[Ge(HO2)2(OH)4]2- (solvent: water), octahedral, singlet, ligand bound by 2 O, protonated at O ×2; ligand, in any protonation state: peroxide by B3LYP-D4/C-PCM with no outer waters -> length of the shortest bond between Ge and the ligand's O 1.988 Å, longest bond length from Ge to the ligand's O 2.012 Å, shortest bond distance r(Ge–OH) 1.871 Å, longest Ge–O(hydroxo) distance 1.918 Å